DFT results

At the DFT-r2SCAN level, the point defect Ca(Sc) in ordered Sc₀.₁₂₅Al₀.₈₇₅N in Cm (alloy with an ordered atomic arrangement) shows a QTAIM charge of the Ca atom with the defect in the -1 charge state of 1.40 e.

At the r2SCAN+rVV10 level, a top Ca atom (originally bonded to 7 F) carrying 2 C2H5 (the surface has 2 F fewer) on CaF2(111) (1.52 nm² cell) shows a Bader charge q of the calcium atom of 1.66 e, a net Bader charge of all ligands of -1.54 e, an outward movement of the Ca atom of 0.04 angstrom, a shortest Ca-surface bond distance, d_min of 2.33 angstrom and a residual coordination number of the Ca atom to the surface of 5.